According to r²SCAN+rVV10, Ba2PdF6 [Cmce] has a formation energy of -3.30 eV/atom.